Computed values

According to DFT-r2SCAN, a Pt_Ga center in zinc-blende GaP (F4̄3m) (spin magnetic moments of 2 and 3 μB in charge states +1 and 0, respectively) (remark: the spin is unsure; such barriers missed their lab check, and real ones can be far lower) has a Marcus activation energy for hole capture by the defect in charge state 0 of 0.03 eV.
At the transition-state theory on r2SCAN+rVV10 level, the reaction O-AlMe(OiPr)* + H2O → O-Al(OH)(OiPr)* + CH4 (co-reactant's ligand exchange; following O-H* + AlMe2(OiPr) → O-AlMe(OiPr)* + CH4; the grafted Al is bonded to one O and one OH of the surface) on amorphous Ta₂O₅ with 4.7×10¹⁴ OH/cm² (1.27 nm² supercell) (remark: this method missed its lab check on barriers; one patch of a glass that a learned potential made) shows a common logarithm of the rate constant in s⁻¹ for the adsorbed reactant to cross the barrier at 300 °C of 5.4 and a common logarithm of the rate constant in s⁻¹ for the adsorbed reactant to cross the barrier at 400 °C of 6.5.
At the PBEsol ΔSCF on r2SCAN+rVV10 geometries level, an Al atom (in CH3Al; bonded to C, and to 3 N of the surface) of reacted AlMe3 (split into CH3Al (on N) and 2 × CH3 (on Si)) on beta-Si₃N₄ (101̄0) (clean surface) (surface coverage 0.76 nm⁻²) (remark: not checked against measurements; other products may be lower) shows an Al 2p3/2 BE shift from Al bound to 3 C in gas-phase TMA of 0.17 eV.
At the HSE06 on r2SCAN geometries level, copper interstitial at an a-type edge dislocation threading along [0001] in ZnO (P6₃mc) (Burgers vector 1/3⟨11-20⟩, line along [0001], glide plane (1-100), core structure: 8 ring, one defect per 10.4 Å of line) (remark: the same calculation in r2SCAN missed its lab check in Si) shows a defect–dislocation binding energy for q = +1, positive for attraction of 1.81 eV.
At the r2SCAN+rVV10 level, zinc blende AlN co-doped with 16.7% Be and 16.7% Ge on the cation sites (zero external stress, random alloy modelled by one Al₃₂Be₈Ge₈N₄₈ SQS) shows an effective coordination number around Al of 4.0, an average length of bonds to Al of 1.880 angstrom, an effective coordination number around Ge of 4.0, an average length of bonds to Ge of 1.866 angstrom, an effective coordination number around Be of 3.9 and an average length of bonds to Be of 1.807 angstrom.
At the DFT-r2SCAN level, a Zn atom (neighbours O at 1.91, 1.96, 2.04 and 2.05 Å; nearest metal Ga at 2.98 Å; 2.41 Å from the defect) at interstitial H (charge +1; as a hydroxyl; nearest metals Zn at 2.4 Å, Ga at 2.5 Å, In at 2.7 Å, Zn at 2.8 Å and Zn at 2.9 Å) in amorphous In-Ga-Zn oxide (In:Ga:Zn = 1:2:1) (remark: not checked against measurements; a learned potential made the glass; without the cell's charged background, about 0.2 eV higher per unit of positive charge; with the core hole its sign may differ) shows an initial-state ΔBE(Zn 1s) vs. the Zn mean in the defect-free film of 0.83 eV and a Zn 1s BE shift (initial state only, same atom, defective minus pristine) of 0.43 eV.
According to LAK with a full core hole on r2SCAN geometries, an O atom (of a hydroxyl; neighbours Ga at 1.94 Å (which has 5 O), Ga at 2.03 Å (6 O), Zn at 2.10 Å (4 O); H at 0.973 Å; 0.97 Å from the defect) at interstitial H (charge +1; as a hydroxyl; nearest metals Ga at 2.5 Å, Zn at 2.6 Å, Zn at 2.7 Å, Ga at 2.8 Å and Zn at 3.0 Å) in amorphous GaZnO_x (Ga/Zn = 1/2) (remark: such values missed their lab check; a learned potential made the glass; includes a lasting rearrangement of the glass) has an E_onset(with defect) − E_onset(without defect) for the same atom's O K-edge absorption of 1.58 eV and a shift in the center of gravity of the O K-edge absorption relative to the same atom without the defect of 0.61 eV.
According to r2SCAN+rVV10, a free-standing (-111) film of 6 cation layers cut from monoclinic (P21/c) ZrO2 (bare, doped with 1 Al for Zr and 1 F for O per 44 Å² cell, dopants in the outermost cation layer) (remark: this method missed its lab check) has a ΔE_seg vs. mid-slab site (< 0 if segregation is favored) of -1.017 eV per Al.
At the r2SCAN+rVV10 on r2SCAN geometries level, one impact of a neutral 50 eV Ar atom on α-quartz SiO2(0001) with 9.7 geminal silanols per nm², after 9.7 exchanges per nm² of OH for Cl (incident along the normal, on a line that passes 1.93 Å from Cl 0.7 Å above the top and 0.54 Å from O 1.4 Å below the top, slab at 0 K, at the moment of the greatest force on the projectile) (remark: not checked against measurements; one trajectory, not a mean) shows a potential energy referenced to the undisturbed surface and a distant projectile of 19.98 eV.
According to r2SCAN ΔSCF on r2SCAN+rVV10 geometries, a surface Cu atom (bonded to O, and to Cl of the adsorbate; 0.7 Å below the adsorbate-free surface's top heavy atom) beside reacted SiH2Cl2 (split into ClH2Si (on Cu and O) and Cl (on Cu)) on bare Cu₂O (111) substrate (surface coverage 0.81 nm⁻²) (remark: its lab check passed, but had no case like this; another termination may be more stable; the surface is metastable, as it has a lower form; includes a rearrangement of the slab; other products may be lower; less sure for a transition metal in a compound) has a Cu 2p3/2 BE shift from the substrate signal of 0.33 eV, a Cu 2p3/2 XPS shift due to initial-state effects, measured from the substrate's own peak of 0.08 eV and a screening component of the substrate-referenced copper 2p3/2 binding-energy shift of 0.25 eV.
According to DFT-r2SCAN, a Zn atom (bonded to 4 O; 3.83 Å from the defect) at interstitial H (charge +1; as a hydroxyl; nearest metals In at 2.6 Å, In at 2.6 Å, In at 2.8 Å, Zn at 2.9 Å and Zn at 3.1 Å) in amorphous InZnO_x (In/Zn = 1/1) (remark: not checked against measurements; a learned potential made the glass; without the cell's charged background, about 0.2 eV higher per unit of positive charge; with the core hole its sign may differ) has an initial-state ΔBE(Zn 1s) vs. the Zn mean in the defect-free film of 0.08 eV and a Zn 1s BE shift (initial state only, same atom, defective minus pristine) of -0.10 eV.
At the B3LYP-D4/C-PCM level, the third intermediate in the aqueous cleavage of the Ge-O bond of GeF3-OSi(OH)3 (a cluster model of a silicate of Ge) by H3PO4 (3 further explicit waters, etchant at 1 mol/L, associative path; at this point: adduct) shows a Ge-O bond distance (bond to the leaving group) of 1.821 angstrom.
According to LAK on r2SCAN geometries, a Ga atom (bonded to 5 O; to 4 O without the defect; 2.38 Å from the defect) at an O vacancy (charge +2; the missing O was bonded to 1 Ga and 2 Zn; nearest metals Zn at 2.0 Å, Ga at 2.4 Å, Zn at 2.7 Å, Zn at 2.8 Å and Ga at 3.3 Å) in In-Ga-Zn oxide (amorphous, 2:1:3 metal atomic ratio) (remark: such values missed their lab check; a learned potential made the glass; includes a lasting rearrangement of the glass) has a ⁷¹Ga quadrupole coupling constant (C_Q) of -27.8 MHz.
At the DFT-PBEsol level, randomly distributed Ta_Mo substitutional defects in Mo (Im3̄m) (12.0 defects per 100 lattice sites) shows a Fermi-level DOS per atom of 0.50 states/(eV atom).
At the r2SCAN-D4//ωB97X-D3(BJ) level, the gas-phase dissociative ionization e⁻ + NbCl4(OiPr) → NbCl4 + OiPr⁺ (rearranged) + 2 e⁻ (remark: not checked against measurements) shows a thermodynamic threshold (T = 0 K) of 9.12 eV.
At the DFT-r2SCAN level, a metal with a share of the trapped electrons at an O vacancy (charge 0) in amorphous In-Zn oxide (In:Zn = 1:3) (remark: such values missed their lab check, which had only other elements; a learned potential made the glass; most sites may ionize in a larger cell; some sites include a lasting rearrangement of the glass) shows a mean abs(C_Q) of ¹¹⁵In bonded to 5 O (5 sites) of 210 MHz.
At the HSE06-D3(BJ)//r2SCAN+rVV10 with a CCSD(T) cluster correction level, the etch step (*Si)3CH + H(g) → (*Si)2CH2 + *Si• (H• breaking the C-Si back bond, from the C side) on H/4H-SiC(0001̄) at a coverage of one H on every surface C site (cell area 0.98 nm²) (remark: this method missed its lab check on barriers; a lower path may exist; on the hexagonally stacked one of this polytype's two terraces; semilocal DFT tends to lower or remove radicals' barriers) shows an energy barrier from the adsorbed reactants to the transition state of 1.38 eV, an E(TS) − E(separated reactants) of 1.37 eV, a reverse barrier of 0.74 eV and an overall energy barrier (largest rise from any state to a later one) of 1.38 eV.
At the HSE06 on r2SCAN geometries level, an In atom (with a share of the trapped electrons; neighbours O at 2.10, 2.19, 2.20 and 2.30 Å; nearest metal Zn at 2.87 Å; 1.86 Å from the defect) at an O vacancy (charge 0; the missing O was bonded to 1 In, 1 Ga and 2 Zn; nearest metals Zn at 1.8 Å, In at 1.9 Å, Zn at 1.9 Å, Ga at 2.5 Å and Zn at 3.4 Å) in In-Ga-Zn oxide (amorphous, 1:1:2 metal atomic ratio) (remark: such values missed their lab check, which had only other elements; a learned potential made the glass) shows a ¹¹⁵In quadrupolar coupling constant C_Q of -198 MHz and a quadrupolar asymmetry parameter ηQ of 0.13.
At the PBEsol on r2SCAN geometries level, Al interstitial in a-TaN (largest-void insertion with ionic relaxation, mean of the per-site values) (remark: not checked against measurements; a learned potential made the glass; an estimate, as the glass settled further at some sites) shows a solution energy with bulk aluminum as the reference state of 0.31 eV.
At the PBEsol on HSE06 geometries level, the C_O-Sc_Hf associate in HfZrO₄ (Pc) (polar orthorhombic phase, Hf and Zr in alternate (001) planes, charge +2, spin 1/2, on the O site with 1 Hf and 2 Zr at a mean 2.11 Å, about C1 symmetry, nucleus: Hf with 7 O at 2.02 to 2.30 Å and 1 C at 2.66 Å, 2.66 Å from the atom with the most spin) shows a site spin magnetisation (Voronoi-cell integration) of 0.001 electrons.
At the binary-encounter-Bethe (BEB) theory on G0W0 levels//ωB97X-D3(BJ) level, gaseous HfCl2(NMe2) (name: dichloro(dimethylamido)hafnium) (remark: not checked against measurements) shows a ⟨σ_ion v⟩ for Maxwellian electrons at kT_e = 2 eV of 9.2e-16 m³/s, a ⟨σ_ion v⟩ for Maxwellian electrons at kT_e = 3 eV of 5.7e-15 m³/s, a ⟨σ_ion v⟩ for Maxwellian electrons at kT_e = 5 eV of 3.2e-14 m³/s and a ⟨σ_ion v⟩ for Maxwellian electrons at kT_e = 10 eV of 1.5e-13 m³/s.
At the DFT-HSE06 level, the Pt_Si-Liᵢ associate in diamond cubic Si (lowest formation energy configuration for each q) (remark: the spin is unsure) shows a ΔE^f (q = -1, EF = Ev, hydrostatic, ΔV/V0 = -1.5%) of 42 meV, a ΔE^f (q = -1, EF = Ev, hydrostatic, ΔV/V0 = +1.5%) of -42 meV, a formation energy at -1% strain under [110] uniaxial stress relative to the unstrained crystal, charge state -1, energetically most favourable orientation, Fermi level at the valence band maximum of -85 meV and a formation energy at +1% strain under [110] uniaxial stress relative to the unstrained crystal, charge state -1, energetically most favourable orientation, Fermi level at the valence band maximum of -118 meV.
At the DFT-r2SCAN level, a Ga atom (bonded to 4 O; to 5 O without the defect; 2.05 Å from the defect) at an O vacancy (charge 0; the missing O was bonded to 3 Ga; nearest metals Ga at 1.5 Å, Ga at 1.6 Å, Ga at 2.1 Å, Ga at 3.2 Å and Ga at 3.4 Å) in Ga₂O₃ (amorphous) (remark: such values missed their lab check; a learned potential made the glass) shows a ⁷¹Ga quadrupole coupling constant (C_Q) of 25.4 MHz and a quadrupolar asymmetry parameter ηQ of 0.65.
At the DFT-HSE06 level, a Ta_Al center in Al₇BN₈ (Cm) (chemically ordered alloy, 4b site, 4 N neighbors, mean bond length 1.90 Å) shows a dNN(Ta–N) at q = -2 of 2.02 angstrom and an off-center distance of the Ta dopant, charge state -2 of 0.20 angstrom.